First-principles data

With DFT-HSE06, we obtain for orthorhombic Ba<sub>5</sub>RhSb<sub>2</sub> (space group Pbam, #55) a calculated band gap of 0.00 eV. Calculations on monoclinic Ba<sub>2</sub>Ag<sub>5</sub>AmS<sub>6</sub> (space group C2/m, #12) with DFT-r2SCAN yield an electrons per atom (filled shells, Ag 4d) of 9.8, a band centre from the Fermi level (filled shells, Ag 4d) of -3.85 eV, an electrons per atom (filled shells, Ba 5p) of 6.0, a band centre from the Fermi level (filled shells, Ba 5p) of -12.95 eV, an electrons per atom (filled shells, Am 6d) of 2.1 and an electrons per atom (filled shells, Am 5f) of 6.4. With DFT-r2SCAN, we obtain for monoclinic Na<sub>2</sub>Ge<sub>3</sub>P<sub>3</sub> (space group C2/m, #12) a mean Bader charge (Na) of 0.85 e, a mean Bader charge (Ge) of 0.37 e and a mean Bader charge (P) of -0.93 e. Calculations on monoclinic CsTl<sub>2</sub>BS<sub>3</sub> (space group P2<sub>1</sub>/m, #11) with r2SCAN+rVV10 yield a distance to the next valence band of 0.04 eV. Calculations on monoclinic Ag<sub>2</sub>AuF<sub>3</sub> (space group C2/m, #12) with DFT-r2SCAN yield a volume of 15.3 Å³/atom. With DFT-r2SCAN, we obtain for Np2Pt2In (space group P4/mbm) a largest spin moment within a sphere of 3.54 μB and a best other order less best altermagnet of -125 meV per magnetic atom. With DFT-r2SCAN, we obtain for tetragonal Cs<sub>2</sub>AgNbO<sub>4</sub> (space group I-4, #82) an energy of formation of -2.01 eV/atom. With r2SCAN+U, we obtain for monoclinic CsCeCr<sub>2</sub>O<sub>8</sub> (space group C2/m, #12) an electron density of states mass of 2.1 m_e, an effective density of conduction states at 300 K of 7.5e+19 per cm³, a distance to the next conduction band of its spin of 0.08 eV, a distance to the conduction bottom of the other spin of 0.03 eV, a hole density of states mass of 28 m_e and an effective density of valence states at 300 K of 3.7e+21 per cm³. With DFT-HSE06, we obtain for hurlbutite (CaBe<sub>2</sub>(PO<sub>4</sub>)<sub>2</sub>) a calculated least direct gap of 7.87 eV and a calculated band gap with spin-orbit coupling of 7.87 eV. With r2SCAN+U shifted to the HSE06 gap, we obtain for tetragonal CeCrZrO<sub>6</sub> (space group P4<sub>2</sub>nm, #102) a calculated onset above band gap of 0.02 eV, an onset of direct absorption at 10 per μm of 2.13 eV, a direct absorption at 589 nm of 8.3 per μm and an efficiency of an ideal solar cell 0.5 μm thick by direct absorption of 22.8 %. With DFT-HSE06, we obtain for rhombohedral KBiPo<sub>2</sub> (space group R-3m, #166) a calculated band gap of 0.92 eV. With DFT-HSE06, we obtain for monoclinic SrVO<sub>3</sub> (space group P2<sub>1</sub>/m, #11) a calculated least direct gap of 2.56 eV.